Within DFT-HSE06, Pb3SiO8 in R-3 (remark: doubtful: it includes the strain energy of another functional's geometry) is found to have a ΔEf of -1.07 eV atom⁻¹.

Within DFT-PBEsol, rock-salt calcium telluride (at 1.5 GPa) (remark: without LO-TO splitting) is found to have an ω_max(Γ) of 174 cm^-1.